DFT results

aqueous-phase ligand substitution [ZrCl3(H2O)4]⁺ + Cl⁻ → [ZrCl4(H2O)2] + 2 H2O / PBE0-D3(BJ)/SMD//B3LYP-D4 with 12 explicit outer waters (remark: the same calculation in ωB97M-V/SMD missed its lab check; the method's mean absolute error on like measurements is 2.2 log units) / log K for binding at 25 °C: -2.8
O vacancy near the interface of amorphous HfO2 on one-layer WSe2, layer: amorphous HfO2, distance from interface 2: 2.0 Å, bonded atoms: 3 Hf / HSE06+D3(BJ) (remark: one site in one model; one charge is only metastable; the defect moves or rebonds away from this site; this method missed its lab check) / trap level E_t(+1/0) measured from E_V of the WSe2 monolayer: -0.31 eV / transition level below conduction band of monolayer WSe2 (+1/0): 2.06 eV / trap energy E_T − E_V for the +1/0 transition, with respect to the a-HfO2 valence band: 1.98 eV / (+1/0) charge transition level below the CBM of amorphous HfO2: 3.57 eV
Ga-substituted Cu(110) (one host atom replaced in the top layer) / r²SCAN+rVV10 on rescaled rev-vdW-DF2 geometries (remark: the same calculation in rev-vdW-DF2 missed its lab check on pure metals) / energy change on replacing one copper atom with gallium drawn from gaseous GaH3 less 3/2 H2, the removed atom going to solid copper: -2.44 eV / energy of the impurity at this site relative to the same kind of site 3.7 Å deep (negative means more stable here): -0.49 eV
amorphous Al2O3 with 7.2 OH/nm², reaction MoCp2H2 → MoH(C5H5)2* + H* (MoCp2H2 = bis(cyclopentadienyl)dihydridomolybdenum), supercell area 1.11 nm², p_gas = 10 Pa / transition-state theory on ωB97M-V//r²SCAN+rVV10 (remark: r2SCAN+rVV10 missed its lab check on sticking probabilities; one patch of a glass that a learned potential made; the product can fall back, so it assumes a further step that takes 1 s; the slab has a lower form; with estimated vibrations) / log10 of the net rate per site in s⁻¹ at 150 °C, for this reaction in the absence of competing ones: -20.5 / log10 of the net rate per site in s⁻¹ at 250 °C, for this reaction in the absence of competing ones: -19.0 / log10 of the net rate per site in s⁻¹ at 350 °C, for this reaction in the absence of competing ones: -18.1 / log10 of the net rate per site in s⁻¹ at 450 °C, for this reaction in the absence of competing ones: -17.5
F⁻-induced Si-O bond rupture with NH4⁺ present in the Si(OSiH3)3-OH cluster model of SiO2 in aqueous media, associative route in 1 M pre-associated etchant with 3 extra explicit solvent waters / ωB97M-V/SMD//B3LYP-D4 (remark: this method missed its lab check; the change with temperature is unreliable) / largest free energy barrier at 80 °C measured from the reactants or any preceding minimum: 76.1 kJ mol⁻¹ / log10(k_Eyring/s⁻¹) per bond at 80 °C with 1 mol/L pre-associated etchant: 1.6
Ne + Tl system (two neutral atoms in free space), state: lowest found, energy reference: free atoms / scalar-relativistic PBE0 (remark: not checked against measurements; lacks spin-orbit coupling, which matters here) / interaction potential at an internuclear distance of 1.5 Å: 12.45 eV / interaction potential at an internuclear distance of 1.6 Å: 8.298 eV / interaction potential at an internuclear distance of 1.8 Å: 3.782 eV / interaction potential at an internuclear distance of 2 Å: 1.765 eV / interaction potential at an internuclear distance of 2.2 Å: 0.831 eV / interaction potential at an internuclear distance of 2.4 Å: 0.387 eV
gaseous HfOCl2, name: dichlorooxohafnium / ωB97M-V//ωB97X-D3(BJ) / Hf 5d contribution to the orbital occupied by the extra electron at the optimized anion geometry: 45 % / Hf 6s contribution to the orbital occupied by the extra electron at the optimized anion geometry: 42 % / residual weight of the relaxed anion's extra-electron orbital after projecting out the occupied free-atom shells: 10 % / root-mean-square (RMS) radius of the orbital occupied by the extra electron in the geometry-optimized anion: 1.9 Å
hexagonal GaN, nitrogen-site arsenic, charge +1, spin 1/2, about C1 symmetry, nucleus: N with 4 Ga at 1.93 to 1.97 Å, 3.2 Å from the atom with the most spin / r²SCAN on HSE06 geometries (remark: the sign means little, as η is near 1) / C_Q(¹⁴N): -0.34 MHz
clean Ru(0001), reaction Ru(tmm)(CO)3 → Ru(tmm)(CO)2* + CO* (Ru(tmm)(CO)3 = tricarbonyl(trimethylenemethane)ruthenium) at a full inhibitor layer of benzenethiol (bound by PhSH → C6H5* + S* + ½ H2; 1.9 per nm²), lateral cell area: 1.57 nm² / rev-vdW-DF2//r²SCAN+rVV10 (remark: not checked against measurements; the inhibitors move aside, over an unknown barrier; the top may be a constrained point on the way into the layer) / TS energy relative to separated reactants: 0.77 eV / TS energy on the inhibited surface relative to that on the uninhibited surface, each at its best site: 4.11 eV
Al [Fm-3m], interstitial O, in the lowest form on its migration path / RPBE (remark: the same calculation in PBEsol missed its lab check) / relaxation volume ΔV_rel: 9.2 Å^3
non-crystalline In–Ga–Zn oxide with [In]:[Ga]:[Zn] = 2:1:3, O atom (bonded to 3 In and 1 Ga at 1.91 to 2.34 Å), defect-free, melt-quenched sample 1 / HSE06 on r²SCAN geometries (remark: such values missed their lab check; a learned potential made the glass) / ¹⁷O C_Q: 2.77 MHz
gas-phase reaction Ir(acac)3 → Ir(acac)2(CH3) + CH3C(O)CHCO, acac: acetylacetonate / PBE0-D3(BJ) (remark: a bond opens before this saddle, over an unknown barrier) / magnitude of the imaginary frequency at the transition state: 350 cm⁻¹ / C–C distance at the transition state (breaking bond): 1.753 Å / Ir-O separation at the saddle point for the dissociating bond: 2.175 Å / iridium-carbon distance in the activated complex (bond being formed): 2.249 Å